Calculations on the (001) surface of MnCo5Ga6 (space group Immm) (12.0 Å film) with DFT-r2SCAN yield a surface energy of 1.38 J/m2.

Calculations on the Nb2Ta2CN3(11-20) surface (space group No. 164) (6.1 Å thick layer) with r2SCAN+SOC (remark: doubtful: it includes the strain energy of another functional's geometry) yield a surface energy of 2.52 J/m2.

With r2SCAN+SOC, we obtain for the Ga3Ti2(100) surface (space group No. 83) (15.5 Å thick layer) a computed band gap of 0.00 eV.

With PBEsol+DMFT, we obtain for the CoRh(100) surface (space group No. 141) (5.4 Å thick layer) a largest lasting moment of a d shell in the paramagnet of 1.363 μB, a largest instantaneous moment of a d shell of 1.837 μB and a mass enhancement of the quasiparticles of 2.853.

Calculations on AlTi4SiC2 (space group No. 187) with HSE12 yield a computed band gap of 0.00 eV.

With DFT-PBEsol, we obtain for the (101) surface of BaScAs (space group P4/nmm) (7.9 Å film) a work function of 2.32 eV.

Calculations on a neutral Mg-on-Zn antisite (site 3 of 5) in MgZn5S5Se (space group Cm) (36-atom cell, from the pure elements) with DFT-HSE06 yield a formation energy of -1.11 eV.

Calculations on Ba2SnP2 (space group P21/c) with DFT-r2SCAN yield a mean distance from Sn to its 3 nearest neighbours of 2.616 Å.

With SCAN, we obtain for a neutral S_Sn center in 2H-SnS2 (space group No. 164) (27-atom host supercell, Sn-rich regime) (remark: doubtful: it includes the strain energy of another functional's geometry) a formation energy of 4.00 eV.

With PET-OMat-S (machine-learned potential), we obtain for the Mo2Sc2C3(001) surface (space group No. 12) (15.5 Å thick layer) a surface energy of 1.70 J/m2.

Calculations on a neutral Lu_i center in α-W2LuKO8 (48 atoms per supercell, pure elements as reference) with DFT-HSE06 (remark: doubtful: it includes the strain energy of another functional's geometry) yield a formation energy of 1.70 eV.

Calculations on Co4La2SrBaO10 (space group No. 139) with DFT-PBEsol yield a density of states within about 0.4 eV of the Fermi level of 0.756 states/eV per atom, a spin polarisation near the Fermi level of -53.86 % and a largest spin moment on one atom of 1.427 μB.

With DFT-r2SCAN, we obtain for the FeRbCs2F6(110) surface (space group No. 225) (9.7 Å thick layer) a magnetic moment of 0.50 μB/atom.

Calculations on the (11-20) surface of Mg2Cd3S3Se2 (space group R3m) (6.2 Å film) with DFT-HSE06 yield an ionization potential of 6.34 eV.

With TPSS, we obtain for Al3PAs2 (space group Imm2) a volume of 22.3 Å³/atom.

Calculations on the ScYTe(100) surface (space group No. 129) (8.4 Å thick layer) with DFT-r2SCAN yield a mean distance to the nearest neighbour of 3.073 Å, a distance between the film's outermost nuclei of 6.653 Å and a shortest distance between two atoms of 3.050 Å.

With DFT-r2SCAN, we obtain for a neutral Rh-on-Ta antisite in TaRh2Ni (space group P4/mmm) (32-atom cell, from the pure elements) a formation energy of 2.68 eV.

With DFT-HSE06, we obtain for a Ru_Ir center in PtIrCaSi2 (space group No. 67) (1 of 6 replaced) a density of states within about 0.4 eV of the Fermi level of 0.305 states/eV per atom.

Calculations on Na4K2RbCsSe4 (space group No. 107) with DFT-r2SCAN yield a formation energy of -1.30 eV/atom.

Calculations on AlGa4La (space group No. 63) with DFT (LDA) yield a computed band gap of 0.00 eV.

Calculations on a neutral V_Sb center in a sheet of InSbSe3 (20-atom host supercell) with DFT-PBEsol (remark: doubtful) yield a work function of 5.63 eV.

With DFT-r2SCAN, we obtain for the CoHf4P(101) surface (space group No. 124) (8.1 Å thick layer) a mean distance to the nearest neighbour of 2.582 Å, a distance between the film's outermost nuclei of 6.587 Å and a shortest distance between two atoms of 2.462 Å.

With DFT-r2SCAN, we obtain for an Ag_Pd center in Pd2ZrO6 (space group No. 162) (1 of 6 replaced) a lattice constant a of 5.121 Å, a lattice constant c of 4.522 Å, a mean distance from the doped site to its 6 nearest neighbours of 2.075 Å and a change in volume per atom of 0.937 %.

With TASK, we obtain for the RbSiH3(100) surface (space group No. 11) (13.8 Å thick layer) an ionization potential of 4.50 eV.